{"compound": "tetragonal Mg4HgSeTe4", "space_group": "I-4", "method": "GLLB-SC", "directionally averaged hole effective mass (harmonic mean) [m_0]": 0.503}
{"compound": "monoclinic KEuSiS4", "space_group": "P21/m", "system": "Al-on-Si substitution, sublattice concentration 1/4", "method": "GGA-PBEsol", "remark": "doubtful", "M_tot per cell [μ_B]": 26.48}